Formula; Space group; Case; Theory; Remark; Result
ordered Mg0.4Cd0.4Hg0.2Se0.2Te0.8; Cm; -2% biaxial strain in the (010) plane; DSH; -; calculated lowest direct bandgap 1.959 eV
Cd2GeTe4; I-4; on the lattice of Hg2GeTe4; HSEsol; without LO-TO splitting; highest optical phonon frequency at Γ 248 cm^-1
Zr2V3Al; R-3m; -; SevenNet-0 (machine-learned potential); -; lowest optical phonon frequency at Γ (imaginary shown as negative) 58.93 cm^-1
Ti4Zn; I4/mmm; -; HSE06; doubtful: it relaxed to a cell whose proportions differ from the given one's by over 8%; average volume per atom 16.7 Å^3/atom
Pb2CdSSe2; I4mm; -; MACE-MPA-0 (machine-learned potential); without LO-TO splitting; highest optical phonon frequency at Γ 179 cm^-1
Al2ZrO5; Cmcm; -1% biaxial strain in the (001) plane; optB88-vdW; -; calculated lowest direct bandgap 4.981 eV
Cu2PtNi; Pmmm; on the lattice of Ru2PtNi; PBEsol; -; "mean NN distance 2.565 Å; average distance from the Cu site to its 12 nearest neighbors 2.646 Å"
IrGe; P6_3/mmc; -; r2SCAN+SOC; -; density of electronic states g(E) within roughly 0.4 eV on either side of the Fermi level 0.397 states/eV per atom
ordered Mg0.2Cd0.4Hg0.4Te; R3m; +2% biaxial strain in the (0001) plane, other dimensions held; PBEsol; without LO-TO splitting; highest optical phonon frequency at Γ 242 cm^-1
Ti2MoC2Si; P-6m2; -; r2SCAN; -; density of electronic states g(E) within roughly 0.4 eV on either side of the Fermi level 0.407 states/eV per atom
ScZr2N2; Immm; -; PBEsol; -; bulk modulus K 169 GPa
LaNbO4 (lanthanum niobate); I4_1/amd; -; OFR2; -; heat of formation -3.21 eV atom⁻¹
L12 Pt3Ag; -; +2.4% biaxial strain in the (001) plane, other dimensions held; PBEsol+SOC; -; "density of electronic states g(E) within roughly 0.2 eV on either side of the Fermi level 1.075 states/eV per atom; average Fermi velocity 3.316 10⁵ m/s"
Mg3NSb; Pm-3m; at 4 GPa; PET-OMat-S (machine-learned potential); -; average volume per atom 16.1 Å^3/atom
Be3Zn3S5Se; P3m1; +1% biaxial strain in the (0001) plane; PBEsol; -; average volume per atom 17.4 Å^3/atom
CaAg2Te2; P-3m1; -; WC; -; average electron effective mass 0.11 m_0
ScSeCl; Pmmn; -; rVV10; -; average volume per atom 25.0 Å^3/atom
Co4Al3Ge; P4/mmm; -; LDA; doubtful; average volume per atom 11.1 Å^3/atom
YAgSeS; P3m1; +1% biaxial strain in the (0001) plane; MS-B86bl; -; calculated electronic band gap 1.91 eV
ordered In0.6Al0.4P; I-4m2; +1% biaxial strain in the (001) plane; PBEsol; -; "strain energy per atom 1.442 meV/atom; average in-plane normal stress (+ tensile, − compressive) 0.983 GPa"
TlKF2; R-3m; -; r2SCAN; -; average volume per atom 20.1 Å^3/atom
Mg4GeSe5; I4/m; -; HSE06; -; "directional harmonic mean hole mass ⟨1/mh*⟩⁻¹ 0.211 m_0; G_VRH 43.24 GPa; E_VRH 106.4 GPa; highest zone-center phonon frequency of the computed cell 235.7 cm^-1; Poisson's ratio (Voigt–Reuss–Hill average) 0.230; vL (polycrystal) 5.240 km/s"
Hf2Nb3V3S12; P1; -; MACE-MPA-0 (machine-learned potential); -; bulk modulus K 49 GPa
LaAlSeS; Pm; -; PBEsol; -; heat of formation -1.42 eV atom⁻¹